Calculated properties

the study of adsorption in HSE06+D4 (starting from r²SCAN's structures) gives the (0001) face of rhombohedral ScBiY2O6 (R-3) a HSE06-D4 adsorption energy of H2O of -0.56 eV.
the study of adsorption in HSE06+D4 (starting from r²SCAN's structures) predicts that the (010) face of triclinic copper tungstate has a HSE06-D4 adsorption energy of H2O of -0.70 eV, a HSE06-D4 adsorption energy of NH3 of -1.02 eV and an E_ads(H2O) − E_ads(NH3) (HSE06+D4) of 0.31 eV.